## thermal ALD of TiSi2 by sequential TiF4 and then SiH2Cl2 exposures on Si/Ti-terminated C54-type TiSi2(131) (axes ordered a < b < c), doses: 10 Pa for 2 s then 100 Pa for 10 s, with 5 s purges
a mean-field microkinetic model on RPBE//rev-vdW-DF2 (worse than guessing on published processes) results
remark: this model missed its lab check; some by-products' volatility is assumed; saturation is unsure, as dense layers rebuild the surface; self-limited growth
net Si growth per cycle (400 °C): 3.1 atoms/nm²
net Ti growth per cycle (400 °C): 1.5 atoms/nm²

## TiSi thermal ALD on TiSi(210), Si-terminated (axes b < c < a), Ti(N(CH3)2)4 dose followed by Si2H6 dose, doses: 10 Pa for 2 s then 100 Pa for 10 s, with 5 s purges
a mean-field microkinetic model on optB88-vdW//rev-vdW-DF2 (worse than guessing on published processes) results
remark: this model missed its lab check; growth from the precursor alone may be false; the model has no sink for the precursor's carbon, so any that stays limits growth; saturation is unsure, as dense layers rebuild the surface; no growth of TiSi, with solid C favoured; that may be false, as this functional puts deposition too far uphill; the precursor alone deposits more if its residues can form a compound
net Si growth per cycle (400 °C): 0.00 atoms/nm²
net Ti growth per cycle (400 °C): 0.00 atoms/nm²